[ωB97M-V/SMD//B3LYP-D4 with 12 explicit outer waters] aqueous-phase [InCl(H2O)5]2+, singlet with an octahedral ligand arrangement: Σq_IAO(outer H2O) = 0.77 e
[LAK on r2SCAN geometries] a-InZnO (In:Zn = 1:5), Zn atom (bonded to 5 O; 3.85 Å from the defect) at an O vacancy (charge +2; the missing O was bonded to 3 In and 2 Zn; nearest metals In at 2.5 Å, In at 2.5 Å, Zn at 2.5 Å, In at 2.6 Å and Zn at 2.7 Å) (remark: such values missed their lab check; a learned potential made the glass): ⁶⁷Zn quadrupolar coupling constant C_Q = 28.8 MHz
[scalar-relativistic PBE0] neutral Ca atom interacting with a neutral Pd atom in vacuum, lowest-lying state found, unrestricted orbitals (remark: unlike r2SCAN's): net number of unpaired electrons at 0.4 Å = 2, net number of unpaired electrons at 0.45 Å = 2
[r2SCAN+rVV10] ZnF2(110), ligand transfer F* + SiHCl(CH3)2 → Cl* + SiHF(CH3)2, which hands Cl to a top Zn atom (originally bonded to 5 F), surface unit cell of 1.65 nm²: net Bader charge on the reacting Zn atom at the saddle point = 1.47 e, net Bader charge on the reacting F atom at the saddle point = -0.82 e, net Bader charge on the reacting Si atom at the saddle point = 2.89 e, net Bader charge on the reacting Cl atom at the saddle point = -0.67 e
[PBEsol ΔSCF on r2SCAN+rVV10 geometries] unpassivated silicon (100) in the p(2×2) tilted-dimer structure, C atom (bonded to 3 H and C) of intact adsorbed EtOH, 0.85 nm⁻² coverage (remark: not checked against measurements): core-level C 1s binding-energy shift (relative to C bonded to 3 H and C in gaseous EtOH) = 0.19 eV
[B2GP-PLYP-D3(BJ)//ωB97X-D3(BJ)] electron-induced heterolytic dissociation CF3OCHF2 → CF3O⁻ + CHF2⁺ in the gas phase, parent molecule: difluoromethyl trifluoromethyl ether (remark: not checked against measurements): thermodynamic energy threshold E_thr at 0 K = 8.62 eV
[ωB97X-D3(BJ)] gaseous NbS2⁺, singlet, cation of: niobium disulfide: harmonic wave number ν̃ of vibration 1 of 3 in order of increasing energy = 217 cm^-1, harmonic wave number ν̃ of vibration 2 of 3 in order of increasing energy = 622 cm^-1, harmonic wave number ν̃ of vibration 3 of 3 in order of increasing energy = 638 cm^-1
[ωB97M-V/SMD//B3LYP-D4] aqueous reaction Si(NH2)3-NHSiH3 + H2F3⁻ (Si–N scission, SiN_x cluster model), associative alternative to the lowest reaction path identified, at 1 M etchant with 3 more explicit waters (remark: this method missed its lab check; ωB97M-V's Si-N barriers are far below those from measured etch rates): largest free energy barrier at 25 °C measured from the reactants or any preceding minimum = 45.8 kJ/mol
[RPBE//rev-vdW-DF2] an adlayer of atomic Cl on Si-terminated tetragonal WSi2(112), 1.24 nm² cell (remark: not checked against measurements; the surface itself rearranges): average formation energy per adsorbate at a coverage of 6.4 nm⁻², relative to gas-phase Cl2 = -1.80 eV, average formation energy per adsorbate at a coverage of 8.0 nm⁻², relative to gas-phase Cl2 = -1.61 eV, average formation energy per adsorbate at a coverage of 9.6 nm⁻², relative to gas-phase Cl2 = -1.42 eV, average formation energy per adsorbate at a coverage of 10.5 nm⁻², relative to gas-phase Cl2 = -1.33 eV
[optB88-vdW//rev-vdW-DF2] Mo(N(CH3)2)4 adsorbed on Mo(110) precovered with 9.1 O per nm², 1.75 nm² surface supercell (remark: the same calculation in rev-vdW-DF2 missed its lab check on clean surfaces): adsorbate binding energy (negative = attractive) = -3.42 eV
[r²SCAN] a-InGaZnO4 model prepared by cooling at 3 K/ps, O atom (bonded to 1 In, 1 Ga and 1 Zn; 2.93 Å from the defect) at an O vacancy holding one H (charge +1; as H on metal; the missing O was bonded to 1 In, 1 Ga and 2 Zn; nearest metals Zn at 1.8 Å, In at 2.2 Å, Zn at 2.3 Å, Zn at 3.0 Å and Ga at 3.1 Å) (remark: not checked against measurements; a learned potential made the glass; without the cell's charged background, about 0.2 eV higher per unit of positive charge; with the core hole its sign may differ): O 1s BE shift (initial state only) vs. mean O BE of the defect-free film = 0.29 eV, O 1s binding energy shift without final-state effects, relative to the same atom in the absence of the defect = -0.03 eV
[rev-vdW-DF2] Co(cyclo[C(CHCH3)CHCHCHCH]) adsorbed on Si-terminated CoSi2(111): smallest bond length between Co of the adsorbate and Si of the surface = 2.37 Å, nearest-neighbor distance from adsorbate Co to surface Co = 2.63 Å, smallest bond length between C of the adsorbate and Si of the surface = 1.97 Å, largest C-C bond length inside the adsorbate = 1.52 Å, d_max(Co-C) within the adsorbate = 2.09 Å
[RPBE//rev-vdW-DF2] Ru(tmm)(CO)3 adsorbed on Ru(10-15), tmm: trimethylenemethane (remark: the same calculation in rev-vdW-DF2 missed its lab check): adsorbate binding energy (negative = attractive) = -2.24 eV, formation energy relative to Ru(s), CH4(g), H2O(g) and H2(g) = 8.57 eV
[PBEsol at r2SCAN's lattice] alpha-quartz SiO2 (space group P3221), C on O's site next to interstitial Li, charge -1, C1 symmetry: ⟨d(C–Si)⟩ over 3 Si neighbors of the defect C = 1.766 Å
[r²SCAN] α-Ti (space group P63/mmc, #194), diffusion of Ti-site Zn via Ti vacancies, path: the lowest for long-range travel within one plane: migration energy = 0.91 eV
[RPBE//rev-vdW-DF2] adsorbed H2 on Rh(111) with preadsorbed CO at 9.9 per nm², 1.01 nm² surface supercell (remark: the same calculation in rev-vdW-DF2 missed its lab check on clean surfaces): adsorbate binding energy (negative = attractive) = 0.32 eV
[ωB97X-D3(BJ)] reactant complex of the gas-phase ligand exchange Cu(iPr-amd) + SiH3N(CH3)2 → Cu(N(CH3)2) + SiH3N(C(CH3)(NCH(CH3)2))(CH(CH3)2), singlet; iPr-amd: N,N'-diisopropylacetamidinate: d(Si–N) for the bond formed by the reaction = 4.07 Å, Mayer bond index of the Si-N bond that the reaction creates = 0.00
[ωB97M-V//ωB97X-D3(BJ)] SiH2I → SiHI + H (gas phase) (remark: not checked against measurements): energy required to break the bond at T = 0 K = 2.39 eV
[ωB97M-V/SMD//B3LYP-D4 with 12 explicit outer waters] water-solvated [RuF(OH)3(H2O)2] complex, octahedral, spin multiplicity 3: Σq_IAO(outer H2O) = 0.08 e
[B2GP-PLYP-D3(BJ)//ωB97X-D3(BJ)] the gas-phase dissociative electron attachment e⁻ + PMe2(NHMe) → PMe(NHMe) + CH3⁻ (remark: not checked against measurements): thermodynamic energy threshold E_thr at 0 K = 2.88 eV
[CCSD(T)//PBE0-D3(BJ)] gas-phase reaction Al(CH3O)(CH3)2 → Al(CH3)2 + CH3O (remark: not checked against measurements): heat of reaction, ΔH, at 298 K = 493.1 kJ/mol
[PBEsol] anatase TiO2 with 1 Bi for Ti and 1 F for O in 8 formula units, lowest arrangement found, stress-free, space group P1 (remark: not checked against measurements; functionals give different space groups): minimum Γ-point optical phonon wavenumber (24-atom cell, without LO/TO splitting) = 54 cm^-1, frequency of the highest zone-center optical mode (24 atoms per cell, no LO/TO splitting) = 807 cm^-1
[HSE06 on r2SCAN geometries] amorphous oxide with a metal composition of In:Ga:Zn = 2:1:2, Zn atom (neighbours O at 1.95, 1.97 and 2.04 Å; nearest metal Zn at 2.82 Å; 1.81 Å from the defect) with the most spin in its sphere at an O vacancy (charge +1; the missing O was bonded to 2 In and 2 Zn; nearest metals Zn at 1.8 Å, Zn at 1.9 Å, In at 2.2 Å, In at 2.6 Å and Ga at 3.3 Å) (remark: not checked against measurements; a learned potential made the glass; it may ionize in a larger cell; the isotropic part lacks core polarization; this form is never the stable one in HSE06): isotropic part of the ⁶⁷Zn hyperfine interaction = 235 MHz, zinc-67 principal hyperfine parameter A of smallest magnitude = 225 MHz, intermediate-magnitude principal value of the ⁶⁷Zn hyperfine tensor = 228 MHz, principal ⁶⁷Zn HFCC (largest in magnitude) = 253 MHz
[r2SCAN-D4//PBE0-D3(BJ)] gas-phase reaction RhCp(vtms)(CO) → RhCp(CO) + SiMe3(vinyl), vtms: vinyltrimethylsilane (remark: not checked against measurements; the program warned about an electronic state; a ground state's spin is unsure): bond dissociation enthalpy, ΔH_298 = 213.9 kJ/mol